Simulation summary

r2SCAN with the gap of HSE06, with independent particles run on lithium barium telluride (Li2BaTe2) [Pnma, orthorhombic] finished: film extinction coefficient at 532 nm = 0.00, film n at 532 nm = 2.58
r2SCAN with the gap of HSE06, with independent particles run on strontium titanium tin oxide (SrTi2SnO6) [R3m, rhombohedral] finished: film extinction coefficient at 532 nm = 0.00, film n at 532 nm = 2.54